We ran DFT-r2SCAN on B4Ru4Sr (P42/n, No. 86) and found that its nearest neighbours (B–B) is 1.79 Å, its nearest neighbours (Ru–B) is 2.14 Å and its nearest neighbours (Sr–B) is 2.98 Å. When AlLa9Sn2 (P4/mmm, No. 123) is calculated with DFT-r2SCAN, the nearest neighbours (La–Al) is 3.53 Å, the nearest neighbours (La–La) is 3.53 Å and the nearest neighbours (La–Sn) is 3.56 Å. When Al2CrZn (I-4m2, No. 119) is calculated with DFT-r2SCAN, the nearest neighbours (Cr–Al) is 2.68 Å and the nearest neighbours (Zn–Al) is 2.68 Å. We ran DFT-r2SCAN on AlMn2Zr3 (P4/mmm, No. 123) and found that its nearest neighbours (Zr–Mn) is 2.95 Å and its nearest neighbours (Zr–Al) is 2.98 Å. When Ag7Ca3Pd2 (R-3m, No. 166) is calculated with DFT-r2SCAN, the nearest neighbours (Ag–Ag) is 2.76 Å, the nearest neighbours (Pd–Ag) is 2.77 Å, the nearest neighbours (Ca–Ag) is 3.21 Å and the nearest neighbours (Ca–Pd) is 3.21 Å. When InRh2V (P4/mmm, No. 123) is calculated with DFT-r2SCAN, the nearest neighbours (Rh–V) is 2.60 Å and the nearest neighbours (Rh–In) is 2.84 Å. When CuGe4Ni3Y2 (P-4m2, No. 115) is calculated with DFT-r2SCAN, the nearest neighbours (Ni–Ge) is 2.34 Å, the nearest neighbours (Cu–Ge) is 2.41 Å and the nearest neighbours (Y–Ge) is 3.08 Å. When Ni3Pt4Sn (I4/mmm, No. 139) is calculated with DFT-r2SCAN, the nearest neighbours (Ni–Pt) is 2.60 Å and the nearest neighbours (Pt–Sn) is 2.76 Å. When Sc2Ir3Ga9 (Cmcm) is calculated with DFT-r2SCAN, the nearest neighbours (Ir–Ga) is 2.51 Å and the nearest neighbours (Sc–Ga) is 2.92 Å. When C2H10Ga2Ge4N2O12 (P-1, No. 2) is calculated with r2SCAN+rVV10, the nearest neighbours (N–H) is 1.02 Å, the nearest neighbours (H–C) is 1.09 Å, the nearest neighbours (H–O) is 1.67 Å, the nearest neighbours (Ge–O) is 1.73 Å and the nearest neighbours (Ga–O) is 1.82 Å. We ran r2SCAN+rVV10 on NaSH·H2O (C2/m) and found that its nearest neighbours (O–H) is 0.99 Å, its nearest neighbours (H–S) is 1.35 Å and its nearest neighbours (Na–O) is 2.31 Å. We ran r2SCAN+rVV10 on KPb2PuBr8 (P2/m) and found that its nearest neighbours (Pu–Br) is 2.87 Å, its nearest neighbours (Pb–Br) is 2.94 Å and its nearest neighbours (K–Br) is 3.16 Å. When I2ORb4 (I4/mmm, No. 139) is calculated with r2SCAN+rVV10, the nearest neighbours (Rb–O) is 2.68 Å and the nearest neighbours (Rb–I) is 3.72 Å. When Cu3RuS4 (I-42m, No. 121) is calculated with DFT-r2SCAN, the nearest neighbours (Ru–S) is 2.22 Å and the nearest neighbours (Cu–S) is 2.26 Å. We ran DFT-r2SCAN on CoIr2Nb (Amm2, No. 38) and found that its nearest neighbours (Ir–Ir) is 2.64 Å, its nearest neighbours (Co–Ir) is 2.66 Å and its nearest neighbours (Nb–Ir) is 2.68 Å. When Ni6Ti2Zr (P-1, No. 2) is calculated with DFT-r2SCAN, the nearest neighbours (Ni–Ni) is 2.46 Å, the nearest neighbours (Ti–Ni) is 2.46 Å and the nearest neighbours (Zr–Ni) is 2.57 Å.